First-principles data

r2SCAN+rVV10 on r2SCAN geometries gives an Cu atom inserted into amorphous MgSiO3 (charge state 0, averaged over the lowest-energy site in each cell) (remark: not checked against measurements; a learned potential made the glass; the glass settled further in some cells) an E_sol (ref. bulk Cu) of 2.60 eV and a solution energy (atomic Cu reference) of -1.53 eV.